Ag₃SbTe₄ (I4̄2m) (temperature: 300, bands: hse06, doping: 20) was studied in Boltzmann transport at a constant relaxation time (r²SCAN's bands fitted to HSE06's, with spin-orbit coupling), where its Seebeck coefficient at 300 K and an electron concentration of 10²⁰ cm⁻³ in the constant relaxation time approximation equals -74 μV K⁻¹, its conductivity effective mass at an electron concentration of 10²⁰ cm⁻³ and 300 K equals 0.38 m₀, its n-type Fermi surface complexity factor N_v*K* at 10²⁰ cm⁻³ and 300 K equals 1.7, its power factor S²σ at optimal electron doping at 300 K for a relaxation time of 10 fs equals 4.6 μW/(cm K²), its best-axis power factor S²σ at optimal electron doping at 300 K for a relaxation time of 10 fs equals 5.2 μW/(cm K²) and its n-type power factor anisotropy at 300 K (best-axis peak over worst-axis value at the same doping) equals 1.5.
cubic antiperovskite Sr₃SiO (Pm3̄m) (temperature: 300, bands: hse06, doping: 20) was studied in Boltzmann transport at a constant relaxation time (r²SCAN's bands fitted to HSE06's, with spin-orbit coupling), where its Seebeck coefficient at 300 K and an electron concentration of 10²⁰ cm⁻³ in the constant relaxation time approximation equals -47 μV K⁻¹, its conductivity effective mass at an electron concentration of 10²⁰ cm⁻³ and 300 K equals 0.23 m₀, its n-type Fermi surface complexity factor N_v*K* at 10²⁰ cm⁻³ and 300 K equals 1.8, its power factor S²σ at optimal electron doping at 300 K for a relaxation time of 10 fs equals 3.9 μW/(cm K²), its best-axis power factor S²σ at optimal electron doping at 300 K for a relaxation time of 10 fs equals 3.9 μW/(cm K²) and its n-type power factor anisotropy at 300 K (best-axis peak over worst-axis value at the same doping) equals 1.0.
Within Boltzmann transport at a constant relaxation time (r²SCAN's bands fitted to HSE06's, with spin-orbit coupling), Sc₂La₂O₅ (Imma) is found to have a Seebeck coefficient at 300 K and an electron concentration of 10²⁰ cm⁻³ in the constant relaxation time approximation of -113 μV K⁻¹, a conductivity effective mass at a hole concentration of 10²⁰ cm⁻³ and 300 K of 0.33 m₀, a thermopower at 300 K for hole doping of 10²⁰ cm⁻³ within the constant scattering time approximation of 86 μV K⁻¹, an n-type power factor anisotropy at 300 K (best-axis peak over worst-axis value at the same doping) of 249.7, a thermoelectric power factor (PF) anisotropy ratio, best/worst axis, with hole doping optimised for the best axis (T = 300 K) of 82.1 and an n-type Fermi surface complexity factor N_v*K* at 10²⁰ cm⁻³ and 300 K of 3.9.
HfTeSe (P2/m) (temperature: 300, bands: hse06, doping: 20) was studied in Boltzmann transport at a constant relaxation time (r²SCAN's bands fitted to HSE06's, with spin-orbit coupling), where its Seebeck coefficient at 300 K and an electron concentration of 10²⁰ cm⁻³ in the constant relaxation time approximation equals -92 μV K⁻¹, its conductivity effective mass at an electron concentration of 10²⁰ cm⁻³ and 300 K equals 0.48 m₀, its n-type Fermi surface complexity factor N_v*K* at 10²⁰ cm⁻³ and 300 K equals 1.8, its thermopower at 300 K for hole doping of 10²⁰ cm⁻³ within the constant scattering time approximation equals 52 μV K⁻¹, its conductivity effective mass at a hole concentration of 10²⁰ cm⁻³ and 300 K equals 0.20 m₀ and its Fermi surface complexity factor at 300 K for a hole concentration of 10²⁰ cm⁻³ equals 2.6.